Calculated properties

- Mg19Sn2In3 (space group P1), middle pair: TM (remark: doubtful: it includes the strain energy of another functional's geometry) pair binding energy (negative = bound) -0.016 eV